Simulation summary

We ran DFT-PBEsol on GaP in R-3m (remark: doubtful: it includes the strain energy of another functional's geometry) and found that its relative energy vs. the sphalerite-type polymorph is 128.3 meV per atom. We ran rSCAN on 4H-SiC (P63mc starting geometry (form 1)) and found that its relative energy vs. the sphalerite-type polymorph is -0.33 meV per atom. When hexagonal ZnSe is calculated with PET-OMAD-S+D3(BJ) (machine-learned potential), the relative energy vs. the sphalerite-type polymorph is 3.63 meV per atom. When hexagonal ZnO in No. 194 is calculated with PET-MAD-S 1.6+D3(BJ) (machine-learned potential), the relative energy vs. the sphalerite-type polymorph is 295.6 meV per atom.